Simulation summary

[DFT (PBEsol)] Sr2Zn3As2O2 (I4/mmm), (100) surface, 4.1 Å film: E_surf = 0.86 J/m²
[BLYP] IrGaGe2 (Cmcm), (110) surface, 3.6 Å film (remark: doubtful: it includes the strain energy of another functional's geometry): E_surf = 0.49 J/m²
[SevenNet-0 (machine-learned potential)] Ti6Ge2Si (P31m, trigonal), substitutional As impurity at the Si site, 1 in 6: substitution energy E_sub = -0.53 eV
[DFT (r2SCAN)] PtPdAgAl (P4mm, tetragonal), neutral Pd antisite on the Al site, 32-atom cell (remark: doubtful: the result may have an error that comes from the set-up or the analysis): average outward breathing displacement of the defect's nearest neighbours = 0.035 Å
[DFT (r2SCAN)] Hf4MnRh3 (110) (P4/mmm, tetragonal), 9.1 Å film: vacuum work function = 4.17 eV
[TM] MgHf2C (11-20) (R-3m, rhombohedral), 9.8 Å film: density of electronic states g(E) within roughly 0.2 eV on either side of the Fermi level = 0.733 states/eV per atom
[DFT-LDA] Co5Pd (10-10) (P-3m1, trigonal), 8.8 Å film: density of electronic states g(E) within roughly 0.2 eV on either side of the Fermi level = 1.217 states/eV per atom, spin polarisation of the electronic states near the Fermi level = -73.12 %, maximum site-projected spin moment = 1.932 μB
[mBEEF] chalcopyrite CdSiSb2: average volume per atom = 30.0 Å³/atom
[r2SCAN+rVV10] MgPb2S2Se (P-3m1), (11-20) surface, 8.1 Å film: ionisation energy = 5.10 eV
[HSEsol] Fe3PtNi2 (110) (P4/mmm, tetragonal), 3.6 Å film: vacuum work function = 4.56 eV
[PET-OMat-S (machine-learned potential)] BaRhIrSn2 (I-4m2), Cs substituting for Ba, 1 in 5: substitution energy E_sub = 1.96 eV
[hybrid DFT (HSE06)] La2Pt6PdB (R-3m, rhombohedral), substitutional Y impurity at the La site, 1 in 8: density of electronic states g(E) within roughly 0.4 eV on either side of the Fermi level = 0.426 states/eV per atom
[r2SCAN+rVV10] TaMoIr2Co4 (Amm2, orthorhombic): density of electronic states g(E) within roughly 0.4 eV on either side of the Fermi level = 0.623 states/eV per atom, spin polarisation of the electronic states near the Fermi level = -23.49 %, maximum site-projected spin moment = 1.248 μB
[DFT (PBEsol)] olivine-type CoPO4, substitutional Mg impurity at the Co site, 1 in 8 (remark: not the ground state; doubtful: the moment doesn't fit the electron count, so bands are partly filled on this k-mesh): total magnetization of the cell = 27.86 μB, maximum site-projected spin moment = 2.923 μB
[DFT (PBEsol)] ordered Ga0.25Al0.75Sb (P3m1, trigonal), neutral missing Sb atom (site 1 of 4), 32-atom cell, from the pure elements: E_form = 3.17 eV
[r2SCAN+rVV10] VMo4Si10 (I4/mmm, tetragonal), substitutional Sb impurity at the Si site (site 5 of 5), 10% Sb: density of electronic states g(E) within roughly 0.4 eV on either side of the Fermi level = 0.165 states/eV per atom